DFT results

gas-phase ligand-exchange reaction TiH3I + SiH4 → TiH4 + SiH3I by ωB97M-V//ωB97X-D3(BJ) (remark: not checked against measurements) => ΔH of reaction at 298 K 114.1 kJ/mol, Gibbs free energy of reaction at 100 °C and 1 bar 115.0 kJ/mol, Gibbs free energy of reaction at 200 °C and 1 bar 115.2 kJ/mol, Gibbs free energy of reaction at 300 °C and 1 bar 115.3 kJ/mol, Gibbs free energy of reaction at 400 °C and 1 bar 115.4 kJ/mol
gas-phase proton-transfer reaction SnCl2 + CH3CH2OH → Sn(CH3CH2O)Cl + HCl by PBE0-D3(BJ)//ωB97X-D3(BJ) => ΔH of reaction at 298 K 52.9 kJ/mol